Computed values

formula, space group, system, functional, remark, result
Ti3Ga, Pmmn, "(100) surface, 9.2 Å film", WC, -, density of states within about 0.2 eV of the Fermi level 1.229 states/eV per atom
Sr2ZrMnO6, Fm-3m, -, LDA+U, not the ground state, volume 12.0 Å³/atom
(11-20)-oriented ordered In₀.₂₅Al₀.₇₅As₀.₇₅Sb₀.₂₅ surface, R3m, 6.3 Å film, HSE, -, electron affinity 4.68 eV
CaRhCoP₂, I-4m2, "neutral P_Rh, 25-atom cell", PBEsol+DMFT, -, largest lasting moment of a d shell in the paramagnet 0.547 μB; largest instantaneous moment of a d shell 1.429 μB
LuAg₅, C2/m, -, WC, -, density of states within about 0.4 eV of the Fermi level 0.405 states/eV per atom
Co2Ni2GeSi3, Fmm2, "(110) surface, 4.4 Å film", DFT-LDA, -, density of states within about 0.2 eV of the Fermi level 0.857 states/eV per atom; largest spin moment on one atom 0.000 μB
Ba₂SrGa, P4/mmm, "La_Ba, 1 in 16", HSE, doubtful: it includes the strain energy of another functional's geometry, substitution energy -0.05 eV
Co3Al, Fm-3m, "(110) surface, 4.0 Å film", EAM (force field), -, surface energy 2.90 J/m2
RhAl₅, I4/mcm, "neutral V_Al (9-fold site), 48-atom cell", DFT-LDA, -, density of states within about 0.4 eV of the Fermi level 0.341 states/eV per atom
Sc5SiS4, I4/m, "(110) surface, 17.5 Å film", DFT-LDA, -, work function 3.07 eV
YGaF₆, Fm-3m, -, SevenNet-l3i5 (machine-learned potential), -, volume 17.3 Å³/atom
Ca6SO2Cl6, P-31m, -, GAM, -, hole mass (harmonic mean over directions) 1.709 m_e
MnFe₄Pt₄Ni, P4mm, -, DFT-LDA, not the ground state, density of states within about 0.4 eV of the Fermi level 1.127 states/eV per atom; spin polarisation near the Fermi level -5.22 %; largest spin moment on one atom 2.622 μB
LaPt2Ge, Cmcm, "(100) surface, 10.2 Å film", HSE, -, density of states within about 0.2 eV of the Fermi level 0.427 states/eV per atom
La2PtPdP2, P-6m2, "As substituting for P (next to 3 Pd), 1 in 8", r²SCAN, -, substitution energy 0.17 eV
ZrSn2S6, P-31m, "sheet, 3 layers", r2SCAN+D3(BJ), -, cleavage energy 0.30 J/m2